DFT results

At the HSE06 ΔSCF level, an O atom (bonded to 2 Si at 1.57 to 1.68 Å with an angle of 132°; 2.9 Å from the defect's centre; 3.2 Å into the amorphous SiO2 from the interface at the Ga face (0001) of GaN) at an O vacancy (charge +2; 0.7 Å into the amorphous SiO2 from the interface at the Ga face (0001) of GaN) in a stack of SiO2 on the polar faces of GaN (remark: atoms' shifts narrowly missed their lab check; one small model of the interface) shows an O 1s BE shift vs. the same atom without the defect of 2.22 eV.

According to HSE06 ΔSCF on r²SCAN geometries, an O atom (neighbours In at 2.03 Å (which has 5 O), In at 2.11 Å (5 O), In at 2.19 Å (4 O); 2.59 Å from the defect) at an O vacancy (charge +2; the missing O was bonded to 3 In; nearest metals In at 2.3 Å, In at 2.5 Å, In at 2.8 Å, In at 3.0 Å and In at 3.1 Å) in amorphous 4:1:1 indium-gallium-zinc oxide (remark: not checked against measurements; a learned potential made the glass; without the cell's charged background, about 0.2 eV higher per unit of positive charge) has an O 1s binding energy relative to the average for oxygen in the defect-free film of -0.30 eV.

According to PBEsol ΔSCF on HSE06 geometries, an O atom (bonded to 2 Zr at 2.11 to 2.41 Å and 2 Hf at 2.16 to 2.27 Å; 2.2 Å from the defect's centre; 5.1 Å into the orthorhombic Hf0.5Zr0.5O2 from the interface) at an O vacancy (charge +2; 5.9 Å into the orthorhombic Hf0.5Zr0.5O2 from the interface) in a stack of o-phase Hf0.5Zr0.5O2(100) on an amorphous SiO2 layer (remark: atoms' shifts narrowly missed their lab check; one small model of the interface; the alloy is an ordered stand-in) has an O 1s BE shift vs. the same atom without the defect of 0.48 eV, an initial-state O 1s binding energy shift relative to the same atom in the defect-free structure of 0.59 eV and a final-state contribution to the O 1s core-level shift relative to the same atom without the defect of -0.11 eV.

At the HSE06 ΔSCF on r²SCAN geometries level, a hydroxyl's O at an O vacancy holding two H (charge +2) in amorphous In-Ga-Zn oxide (In:Ga:Zn = 2:3:1) (remark: a learned potential made the glass; without the cell's charged background, about 0.2 eV higher per unit of positive charge; some sites include a lasting rearrangement of the glass) shows an O 1s XPS binding-energy shift from the element's mean in the defect-free film (8-site average) of 1.56 eV, an O 1s core-level binding energy shift relative to the O average in the defect-free film (minimum over 8 sites) of 1.33 eV and an O 1s chemical shift with respect to the average O 1s binding energy in the defect-free film, highest of 8 sites of 2.42 eV.

At the r²SCAN ΔSCF level, an O atom (of a hydroxyl; neighbours Zn at 2.06 Å (which has 4 O), Zn at 2.14 Å (5 O), Ga at 2.15 Å (5 O); H at 0.970 Å; 0.97 Å from the defect) at interstitial H (charge +1; as a hydroxyl; nearest metals Zn at 2.5 Å, Zn at 2.5 Å, Ga at 2.7 Å, Zn at 2.9 Å and Zn at 3.3 Å) in amorphous gallium-zinc oxide (1:5 Ga:Zn) (remark: a learned potential made the glass; without the cell's charged background, about 0.2 eV higher per unit of positive charge) shows an O 1s binding energy relative to the average for oxygen in the defect-free film of 2.24 eV.

At the HSE06 ΔSCF on r²SCAN geometries level, a Zr-for-Hf substitution next to a Nb-for-Hf substitution (ZrHf–NbHf) in m-HfO2 (charge +1, atom: O with 1 Nb at 1.92 Å, 1 Hf at 2.13 Å and 1 Zr at 2.23 Å, 1.9 Å from the defect) (remark: such values missed their lab check) shows a ΔE_B(O 1s) relative to the same site in the perfect lattice of 0.69 eV and a ΔE_B(O 1s) relative to the perfect-crystal O site average of 0.43 eV.

According to HSE06 ΔSCF on r²SCAN geometries, an O atom (of a hydroxyl; neighbours Ga at 2.04 Å (which has 5 O), In at 2.17 Å (5 O), In at 2.49 Å (5 O); H at 1.002 Å; 1.0 Å from the defect) at an O vacancy holding two H (charge +2; as one H on metal and a hydroxyl; the missing O was bonded to 3 In and 1 Ga; nearest metals Ga at 2.0 Å, In at 2.1 Å, In at 2.2 Å, In at 2.4 Å and In at 3.6 Å) in amorphous indium-gallium oxide (3:1 In:Ga) (remark: a learned potential made the glass; without the cell's charged background, about 0.2 eV higher per unit of positive charge) has an O 1s binding energy relative to the average for oxygen in the defect-free film of 1.30 eV.

At the PBEsol ΔSCF on HSE06 geometries level, an O atom (bonded to 3 Al at 1.74 to 1.99 Å; 2.0 Å from the defect's centre; 4.1 Å into the amorphous Al2O3 from the interface) at an O vacancy (charge +2; 2.6 Å into the amorphous Al2O3 from the interface) in a stack of amorphous Al2O3 on β-Ga2O3(-201) (remark: atoms' shifts narrowly missed their lab check; one small model of the interface; the glass has partly ordered; includes a wider rearrangement of the stack) shows an O 1s BE shift vs. the same atom without the defect of 1.40 eV, an initial-state O 1s binding energy shift relative to the same atom in the defect-free structure of 1.30 eV and a final-state contribution to the O 1s core-level shift relative to the same atom without the defect of 0.10 eV.